Calculated properties

## rhombohedral La2AlRuO6 [R-3]
PBEsol results
DOS spin polarization near EF: -81.56 %
largest single-site spin moment (m_max): 0.626 μB